Calculated properties

compound & symmetry & case & method & remark & result \\
\hline
cubic magnesium monoxide (MgO) & Fm$\bar{3}$m & Mg PKA, 184-atom cell, T = 0 K, struck atom bound to 6 O atoms, initial momentum tilted about 3° from [110] and 43° from the direction of a bonding partner, Mg atom 3.0 Å forward along the recoil axis at a lateral offset of 0.1 Å & r2SCAN molecular dynamics & - & peak displacement of the struck atom (35.7 eV recoil) 3.11 angstrom \\
SiFI$_{2}$* -> SiFI* + I* on RhSi(011) with the MnP structure, Si-terminated, in the b < a < c setting & - & - & optB88-vdW//rev-vdW-DF2 & the same calculation in rev-vdW-DF2 missed its lab check; no saddle was found on the path & peak energy of the proposed reaction pathway with respect to the adsorbed reactant 0.00 eV \\
pristine W(110) & - & tetrakis(dimethylamido)zirconium adsorbed on a full inhibitor layer of (dimethylamino)trimethylsilane (bound by SiMe3(NMe2) → SiC5H14N* + ½ H2; 2.0 per nm²), less one molecule per cell,, lateral cell area: 1.48 nm² & rev-vdW-DF2//r2SCAN+rVV10 & not checked against measurements & adsorption energy of the intact molecule, negative when bound -1.80 eV \\
α-cristobalite SiO$_{2}$(101) surface with 4.9 single silanol groups/nm² & - & reaction O-SiH2(NHtBu)* + H → O-SiH(NHtBu)* + H2 (hydrogen abstraction by a radical; following O-H* + SiH2(NHtBu)2 → O-SiH2(NHtBu)* + tBuNH2; the grafted Si is bonded to one O of the surface), periodic cell with a 1.63 nm² cross section & r2SCAN+rVV10 & - & position of the slab's highest filled level on the vacuum scale prior to the reaction step -6.45 eV; E$_{LUMO}$ of the slab vs. vacuum (before the step) -1.18 eV; energy of the slab's highest occupied state with respect to vacuum after reaction and desorption of any gaseous byproduct -4.89 eV; lowest unoccupied eigenvalue of the final-state slab (E$_{vac}$ = 0, any gas-phase product removed) -2.57 eV \\
one Ga atom filling a single Si vacancy in the top atomic layer of the Si-terminated (10$\bar{1}$2) facet of TaSi$_{2}$ & - & - & RPBE on rescaled rev-vdW-DF2 geometries & the same calculation in rev-vdW-DF2 missed its lab check on pure metals & reaction energy of Ga-for-Si substitution by GaH$_{3}$ gas, with 3/2 H$_{2}$(g) and solid Si as by-products -0.87 eV; E$_{seg}$ (vs. equivalent site 4.2 Å deep, negative when this site is preferred) -0.28 eV \\
the reaction Al(CH3)Cl* → AlCl* + CH3* on Al-terminated Al3Ti(110) & - & - & harmonic transition-state theory on RPBE//rev-vdW-DF2 & - & log10 of the forward rate coefficient in s⁻¹ at 200 °C 7.6; log10 of the forward rate coefficient in s⁻¹ at 300 °C 8.4; log10 of the forward rate coefficient in s⁻¹ at 400 °C 8.9; base-10 logarithm of the per-site reverse rate constant in s⁻¹ at 300 °C and unit coverages 11.2 \\
the reaction SiClI3* → SiI3* + Cl* on Ni/Si-terminated NiSi(111) & - & - & r2SCAN+rVV10//rev-vdW-DF2 & not checked against measurements & surface reaction energy ΔE, each adsorbate in its own cell -1.90 eV \\
zinc monoxide (ZnO) & - & point defect Be$_{Zn}$, uncharged defects, mean over crystal directions & HSE06 (partly with r2SCAN force constants) + T-matrix and Boltzmann transport & the same calculation in r2SCAN missed its lab check & κ$_{lat}$(300 K) at a defect concentration of 1×10¹⁷ cm⁻³ 54.1 W m⁻¹ K⁻¹; lattice thermal conductivity (LTC) with 1 × 10^18 defects/cm^3 at T = 300 K 54.0 W m⁻¹ K⁻¹; κ$_{ph}$ (T = 300 K, n$_{def}$ = 1 × 10¹⁹ cm⁻³) 52.8 W m⁻¹ K⁻¹; lattice heat conductivity for 1 × 10²⁰ defects per cubic centimetre at 300 K 44.3 W m⁻¹ K⁻¹; lattice part of the thermal conductivity at 300 K with 1 × 10²¹ defects per cm³ 21.5 W m⁻¹ K⁻¹ \\
wurtzite AlN & P63mc & C on N's site, charge +2, spin 1/2, about Cs symmetry & HSE06 & this charge is never the stable one; the ground state is unsure & total spin-up minus spin-down population of the Al atoms 0.14 electrons; total spin-up minus spin-down population of the C atoms 0.61 electrons; total spin-up minus spin-down population of the N atoms 0.25 electrons \\
amorphous In-Ga-Zn oxide (In:Ga:Zn = 4:1:1) & - & O atom (bonded to 3 In; 2.68 Å from the defect) at an O vacancy (charge 0; the missing O was bonded to 3 In; nearest metals In at 1.5 Å, In at 1.9 Å, In at 2.9 Å, In at 3.5 Å and In at 3.7 Å) & LAK on r2SCAN geometries & such values missed their lab check; a learned potential made the glass; the structure isn't a minimum in HSE06 & ¹⁷O quadrupole coupling C_Q (eQV_zz/h) 4.15 MHz \\
LiAuSn & P63/mmc & r2SCAN structure & r²SCAN & - & ρλ along the a axis at constant λ 15.5 ×10⁻¹⁶ Ω m²; ρ₀λ product along c (constant mean free path approximation) 10.3 ×10⁻¹⁶ Ω m²; resistivity × mean free path (constant MFP, based on direction-averaged conductivity) 13.3 ×10⁻¹⁶ Ω m² \\
electron-impact dissociative attachment of H$_{2}$O gas forming OH and H⁻ & - & - & CCSD(T)//ωB97X-D3(BJ) & not checked against measurements & thermochemical threshold E$_{th}$(0 K) 4.32 eV \\
low-density a-InGaZnO$_{4}$ model with ρ = 5.53 g·cm⁻³ & - & O atom (bonded to 1 In, 1 Ga and 1 Zn; 3.40 Å from the defect) at interstitial H (charge -1; as a hydroxyl; nearest metals In at 2.6 Å, In at 2.7 Å, In at 2.9 Å, Ga at 3.1 Å and In at 3.3 Å) & LAK on r2SCAN geometries & such values missed their lab check; a learned potential made the glass; metals trap two of the electrons, and in HSE06 such forms are almost never as stable as charge +1 & ¹⁷O quadrupole coupling C_Q (eQV_zz/h) -4.87 MHz \\
O interstitial in amorphous Ga-Zn-O (Ga:Zn = 1:5) & - & charge -2, as an oxide ion, with O bonded to Zn at 1.92 Å, Ga at 1.94 Å, Zn at 2.02 Å, Zn at 2.05 Å & r²SCAN & a learned potential made the glass & largest harmonic vibrational wavenumber with only the defect atoms free to move 528 cm⁻¹; Bader charge on that O atom -1.29 e \\
aqueous cleavage of the Si-H bond of SiH-H on an edge of a ten-atom cage cut from silicon and capped with H, as on a (100) face (a cluster model of silicon) by OH⁻ & - & associative pathway, 3 additional explicit waters, etchant concentration 1 mol/L & PBE0-D3(BJ)/SMD//B3LYP-D4 & this method missed its lab check; the change with temperature is unreliable & log₁₀(k$_{TST}$/s⁻¹) per bond (80 °C, [etchant] = 1 M) 1.1 \\
oxidative addition reaction CuCl + H$_{2}$O → CuH(OH)Cl in the gas phase & - & - & PBE0-D3(BJ)//ωB97X-D3(BJ) & the same calculation in ωB97M-V missed its lab check on transition metals' reaction enthalpies; a species has a lower, rearranged form; a species is a high-lying triplet, not what would really form & heat of reaction ΔH at 298 K 223.5 kJ mol⁻¹ \\
intermediate in the aqueous cleavage of the Ge-Si bond of GeH3-SiH3 (a cluster model of SiGe) by water & - & 3 further explicit waters, in pure water, direct path with no adduct; at this point: with the bond broken and a new group on the center & ωB97M-V/SMD//B3LYP-D4 & - & central Ge atomic charge (IAO) 0.83 e; IAO partial charge of the leaving silicon atom -0.28 e; Ge-O Wiberg bond order (new bond) 0.60 \\
Si at the Σ7 (21-30)[0001] symmetric tilt grain boundary in hcp Ru & - & substituting on the most open Ru site, one solute atom per 0.61 nm² & r²SCAN & this method missed its lab check & solute segregation energy, referenced to a substitutional site in bulk Ru (negative values favour segregation) -0.22 eV \\
uncharged aqueous species [Ta(C$_{6}$H$_{4}$O$_{2}$)(OH)$_{3}$(H$_{2}$O)] & - & distorted octahedral, singlet, ligand bound by 2 phenolic O; ligand, in any protonation state: catecholate & ωB97M-V/SMD//B3LYP-D4 with no outer waters & - & HOMO eigenvalue -8.034 eV; E(LUMO) (may correspond to a diffuse state) 0.696 eV; implicit solvation energy -118.9 kJ mol⁻¹; electric dipole moment 6.93 D \\
gas-phase dissociative ionization e⁻ + CuH(dmap) → CuH + dmap⁺ (rearranged) + 2 e⁻ & - & dmap: 1-dimethylamino-2-propoxo & PBE0-D3(BJ)//ωB97X-D3(BJ) & not checked against measurements & thermochemical threshold E$_{th}$(0 K) 7.57 eV \\
GaAs(110)–HfO$_{2}$ interface structure & - & As atom (bonded to 4 Ga at 2.44 to 2.63 Å; 2.8 Å into the GaAs from the interface) in a stack & HSE06 ΔSCF & atoms' shifts narrowly missed their lab check; one small model of the interface & As 3d BE shift (reference: mean peak position inside the GaAs) 0.01 eV \\
the reaction Sc(CH3CH(CH2)CH3)Cp2* → Sc(CH3C(CH2)CH3)Cp2* + H* on Al/Sc-terminated Al3Sc(111) & - & - & rev-vdW-DF2 & this method missed its lab check; a pose with a barely broken bond is lower & reaction barrier measured from the adsorbed reactant 0.56 eV \\
2H-WSe2 (P63/mmc) with V on 3.12% of the W sites (5.0×10²⁰ cm⁻³) & - & bulk layered crystal, periodic array of neutral dopants, at the undoped r2SCAN+rVV10 lattice, no spin-orbit coupling & TASK on r2SCAN+rVV10 geometries & not checked against measurements & hole–dopant scattering potential (rms matrix element × cell volume) for states 0.95 Å⁻¹ apart and 0.27 eV from the band edge 53 eV Å³ \\
HN(CH$_{3}$)$_{2}$ on the Mo/Si-terminated (110) surface of tetragonal MoSi$_{2}$ & - & - & RPBE//rev-vdW-DF2 & the same calculation in rev-vdW-DF2 missed its lab check & adsorption energy E$_{ads}$ (negative = bound) -0.50 eV; ΔE$_{f}$ (vs. CH$_{4}$(g), NH$_{3}$(g), H$_{2}$(g)) 1.69 eV \\